We ran MACE-MPA-0 (machine-learned potential) on Ta₃Pt [Pm3̄n] and found that its Hill shear modulus is 105.1 GPa, its VRH Young's modulus is 282.9 GPa, its stiffness matrix element C11 is 493.5 GPa, its stiffness matrix element C12 is 210.5 GPa, its stiffness matrix element C44 is 86.05 GPa and its Poisson's ratio from the Hill-averaged bulk and shear moduli is 0.345.
We ran PET-OMat-S (machine-learned potential) on HfZr3Ti2N6 [P-3m1] and found that its Hill shear modulus is 138.5 GPa, its VRH Young's modulus is 349.5 GPa, its stiffness matrix element C11 is 414.2 GPa, its stiffness matrix element C12 is 142.3 GPa, its stiffness matrix element C13 is 171.4 GPa and its stiffness matrix element C33 is 400.9 GPa.
When HgSO₄ [Pmn2₁] is calculated with PET-OMAD-S (machine-learned potential), the Hill shear modulus is 20.26 GPa, the VRH Young's modulus is 55.07 GPa, the Poisson's ratio from the Hill-averaged bulk and shear moduli is 0.359, the longitudinal sound speed in the polycrystalline material is 3.790 km/s, the transverse sound velocity v_t of the polycrystalline aggregate is 1.778 km/s and the Debye temperature from elastic constants is 254.7 K.
When TaAuAl [P63/mmc] is calculated with SevenNet-l3i5 (machine-learned potential), the Hill shear modulus is 38.01 GPa, the VRH Young's modulus is 106.7 GPa, the stiffness matrix element C11 is 246.7 GPa, the stiffness matrix element C12 is 183.7 GPa, the stiffness matrix element C13 is 155.5 GPa and the stiffness matrix element C33 is 205.5 GPa.